compound, space group, case, method, remark, result
Co substituting for Al at the Σ7 (321)[-111] symmetric tilt grain boundary in CsCl-type NiAl, -, 1.09 solute atoms per nm², LDA, -, Co solute magnetic moment 1.06 Bohr magnetons
Si(111):H (1 H on each outermost Si), -, "one impact of a neutral 25 eV Ar atom, normal incidence, aimed 0.1 Å from the highest Si atom, on a line passing 0.10 Å from an H 1.5 Å above the top and 0.10 Å from an Si at the top, slab at 0 K, depths below the host's highest atom, negative above it", r²SCAN molecular dynamics, "one trajectory, not a mean", distance from the projectile to the nearest atom at 1.2 fs 2.97 Å; distance from the projectile to the nearest atom at 7.1 fs 2.34 Å; distance from the projectile to the nearest atom at 13 fs 1.77 Å; distance from the projectile to the nearest atom at 19 fs 1.36 Å; distance from the projectile to the nearest atom at 22.3 fs 1.27 Å; distance from the projectile to the nearest atom at 26.4 fs 1.89 Å
amorphous In-Ga-Zn oxide (In:Ga:Zn = 1:3:2), -, "O atom (bonded to 2 Ga and 1 Zn; 3.35 Å from the defect) at an O vacancy holding one H (charge +1; as H on metal; the missing O was bonded to 2 In and 1 Ga; nearest metals In at 1.9 Å, In at 2.1 Å, Ga at 2.8 Å, Zn at 3.3 Å and Ga at 3.4 Å)", r2SCAN, "not checked against measurements; a learned potential made the glass; without the cell's charged background, about 0.2 eV higher per unit of positive charge; with the core hole its sign may differ", O 1s XPS binding energy shift (initial-state approximation) referenced to the mean of all O sites in the defect-free film -0.15 eV; initial-state O 1s core-level binding energy shift relative to the same atom in the defect-free structure 0.08 eV
amorphous In-Ga-O with In:Ga = 2:1, -, "O atom (bonded to 3 In and 1 Ga; 3.53 Å from the defect) at an O vacancy holding two H (charge +2; as one H on metal and a hydroxyl; the missing O was bonded to 1 In and 2 Ga; nearest metals Ga at 1.8 Å, Ga at 2.0 Å, In at 2.6 Å, In at 3.3 Å and In at 3.3 Å)", r2SCAN, "not checked against measurements; a learned potential made the glass; includes a lasting rearrangement of the glass; without the cell's charged background, about 0.2 eV higher per unit of positive charge; with the core hole its sign may differ", O 1s XPS binding energy shift (initial-state approximation) referenced to the mean of all O sites in the defect-free film 0.09 eV; initial-state O 1s core-level binding energy shift relative to the same atom in the defect-free structure 0.09 eV
"thermal ALD of TiAl on Al-terminated γ-TiAl(110) from Ti(CH3)Cl3, then Al(N(CH3)2)3, then H2", -, "doses: 10 Pa for 2 s then 100 Pa for 10 s then 100 Pa for 10 s, with 5 s purges", a mean-field microkinetic model on rev-vdW-DF2 (worse than guessing on published processes), "this model missed its lab check; growth from the precursor alone may be false; the model has no sink for the precursor's carbon, so any that stays limits growth; saturation is unsure, as dense layers rebuild the surface; self-limited growth, off the film's composition, with solid TiC favoured; the precursor alone deposits more if its residues can form a compound", net per-cycle Al growth at 200 °C -0.0076 atoms/nm²
Mo1 Si2, No. 139, "vacancy-mediated migration of iridium, substituting for Mo, as a complex with a vacant Mo site", r2SCAN, not checked against measurements; may not be converged with the cell's size, solute–vacancy binding energy (positive = attractive) 0.33 eV
V_P near the interface of pseudomorphic In₀.₅Ga₀.₅P on GaAs(001), -, "6.3 angstroms inside the In₀.₅Ga₀.₅P from interface 1, at a site with 2 Ga and 2 In bonds", r2SCAN, one site in one model; a metastable level in HSE06; the same calculation in HSE06 missed its lab check, defect transition level (+1/0) above E_V of GaAs 0.56 eV; defect transition level (0/-1) above E_V of GaAs 0.60 eV
wurtzite ZnO, No. 186, "(Si_Zn + Na_Zn) complex, charge +1, C1 symmetry, local vibrational mode: the highest of 4, mainly a stretch of O-Si", r2SCAN, "its lab check passed, but had no case like this", ²⁸Si→³⁰Si isotope shift of the harmonic frequency for the defect's Si atom -12.5 1/cm; Δω_harm (¹⁶O → ¹⁸O at an O site 1.63 Å from the defect Si) -25.5 1/cm
dissociation of SiClF₃* into SiF₃* and Cl* on the Si-terminated HfSi(210) surface (lattice parameters b < c < a), -, -, harmonic transition-state theory on RPBE//rev-vdW-DF2, "the reactant is unbound in this method, so this means little", base-10 logarithm of the forward reaction rate constant in s⁻¹ at 200 °C 8.1; base-10 logarithm of the forward reaction rate constant in s⁻¹ at 300 °C 8.8; base-10 logarithm of the forward reaction rate constant in s⁻¹ at 400 °C 9.3
"Ir(111), with a quarter layer of O in fcc hollows (2×2)", -, "C atom (bonded to 3 H and N) of intact adsorbed HNEtMe, coverage 0.98 per nm²", PBEsol ΔSCF on r²SCAN+rVV10 geometries, "its lab check passed, but had no case like this", "E_B(C 1s) (E_F = 0, calibrated to one experimental line) 285.15 eV"
amorphous In-Ga-Zn oxide (In:Ga:Zn = 5:1:6), -, "Zn atom (bonded to 4 O; 3.48 Å from the defect) at an O vacancy holding one H (charge -1; as H on metal; the missing O was bonded to 2 In and 2 Zn; nearest metals Zn at 2.0 Å, In at 2.0 Å, Zn at 2.2 Å, In at 2.4 Å and Zn at 3.1 Å)", r2SCAN, "not checked against measurements; a learned potential made the glass; it may ionize in a larger cell; metals trap two of the electrons, and in HSE06 such forms are almost never as stable as charge +1; without the cell's charged background, about 0.2 eV higher per unit of positive charge; with the core hole its sign may differ", Zn 1s XPS binding energy shift (initial-state approximation) referenced to the mean of all Zn sites in the defect-free film -0.38 eV; initial-state Zn 1s core-level binding energy shift relative to the same atom in the defect-free structure 0.10 eV
amorphous In-Zn-O with In:Zn = 1:5, -, "In atom (bonded to 5 O; 2.91 Å from the defect) at interstitial H (charge +1; as a hydroxyl; nearest metals Zn at 2.3 Å, Zn at 2.4 Å, In at 2.5 Å, In at 2.7 Å and Zn at 2.9 Å)", LAK on r²SCAN geometries, "such values missed their lab check, which had only other elements; a learned potential made the glass", ¹¹⁵In C_Q 279 MHz
"O_i defect in amorphous In-Ga oxide, cation ratio In:Ga = 1:5", -, "site in which it sits as a peroxide ion with charge 0, one O having Ga neighbours at 1.97, 2.01 Å and the other Ga at 1.95 Å plus In at 2.23 Å, Fermi level at E_CBM, μ_O = ½E_tot(O₂)", DD-PBE0, "a learned potential made the glass; not checked against measurements, and a related check on crystals missed; one site in one model", "defect formation energy, q = -2 -2.48 eV"
Cl substituting for Co at the coincidence interface of B20 CoSi(001) with TiN(001), -, "interfacial solute density of one atom per 0.77 nm², 4:9 surface cells in coincidence at 0°, TiN side strained by -2.4% and -2.4%", r2SCAN, "not checked against measurements; an idealized interface, with no sites tried inside the TiN; r2SCAN probably overstates its magnetism; the host has moments that may be an artifact; the interface was relaxed in a higher electronic state", solute energy on the TiN fracture surface minus that on a substitutional site in bulk CoSi -8.21 eV
Zr, No. 194, gallium impurity atoms dissolved, optB86b-vdW on r²SCAN geometries, the same calculation in r2SCAN missed its lab check on differences between solutes, "activation energy for vacancy-mediated diffusion at equilibrium, referenced to the most stable site 3.02 eV"
a-In–Ga–Zn–O with cation ratio In:Ga:Zn = 4:1:1, -, "In atom (neighbours O at 2.07, 2.08, 2.12, 2.24 and 2.34 Å; nearest metal Zn at 3.00 Å; 2.47 Å from the defect) at an O vacancy with one H 3.5 Å away (charge 0; as H on metal; the missing O was bonded to 2 In, 1 Ga and 1 Zn; the metals nearest to the vacant site are Zn at 1.9 Å, In at 1.9 Å, Zn at 2.7 Å, In at 2.7 Å and In at 3.5 Å)", r2SCAN, not checked against measurements; a learned potential made the glass; it may ionize in a larger cell; this method's Ga and In couplings were 30 to 70% too small in two measured radicals; the isotropic part lacks core polarization; this form is never the stable one in HSE06, ¹¹⁵In isotropic hyperfine coupling constant 57.2 MHz; principal hyperfine parameter A_ii of ¹¹⁵In (smallest in magnitude) 53.5 MHz; intermediate-magnitude principal value of the ¹¹⁵In hyperfine tensor 54.2 MHz; principal ¹¹⁵In hyperfine coupling constant of greatest magnitude 63.9 MHz